MS-PBEl predicts that Ti2VRuN4 (space group P-6m2) has a DOS within ~0.2 eV of E_F of 0.298 states/eV per atom.
LDA predicts that NbS (space group P-6m2) (+1.5% biaxial strain in the (0001) plane) has a DOS within ~0.2 eV of E_F of 0.598 states/eV per atom, a mean Fermi speed of 5.712 10⁵ m/s, a strain-induced change in total energy of 6.502 meV/atom and a mean in-plane stress (negative in compression) of 4.811 GPa.
HSE06 predicts that Ag (elemental silver) (space group R-3m) has a DOS within ~0.2 eV of E_F of 0.239 states/eV per atom and a mean Fermi speed of 15.54 10⁵ m/s.
HSE06 gives NiAgSn2 (space group P2_1/m) (uniaxial strain ∥ [010]: -1.5%) a DOS within ~0.2 eV of E_F of 0.294 states/eV per atom, a strain-induced change in total energy of 0.682 meV/atom and an axial stress under uniaxial loading (tensile positive) of -0.440 GPa.
WC gives V2Pd3Pt3 (space group Fmmm) a DOS within ~0.2 eV of E_F of 1.144 states/eV per atom, a spin polarization near E_F of 80.83 % and a highest spin magnetic moment among all atomic sites of 1.342 μ_B.
r2SCAN gives TiRu3Al5 (space group Imm2) (at 10 GPa) a DOS within ~0.2 eV of E_F of 0.379 states/eV per atom.
LDA predicts that Rb2LiCdF6 (space group Fm-3m) has a DOS within ~0.2 eV of E_F of 0.681 states/eV per atom.
r2SCAN predicts that CaCoAgSi2 (space group I-4m2) has a DOS within ~0.2 eV of E_F of 0.375 states/eV per atom, a spin polarization near E_F of -6.56 %, a VRH shear modulus G of 60.60 GPa, a Young's modulus (Voigt–Reuss–Hill average) of 150.5 GPa, a C11 of 171.4 GPa and a C12 of 40.22 GPa.
PBEsol predicts that tetragonal strontium ferromolybdate (space group I4/m) has a DOS within ~0.2 eV of E_F of 0.183 states/eV per atom, a spin polarization near E_F of -99.68 % and a highest spin magnetic moment among all atomic sites of 3.687 μ_B.
r2SCAN gives MoCu5 (space group P-62m) a DOS within ~0.2 eV of E_F of 0.488 states/eV per atom.
HISS+SOC predicts that Ta5Ru (space group Cmmm) (applied [010]–[100] shear of +1.5%) has a DOS within ~0.2 eV of E_F of 0.613 states/eV per atom, a strain-induced change in total energy of 0.798 meV/atom and a shear stress component of 0.993 GPa.
TPSS predicts that Ti2InSi (space group P4/mmm) has a DOS within ~0.2 eV of E_F of 0.546 states/eV per atom and a mean Fermi speed of 3.414 10⁵ m/s.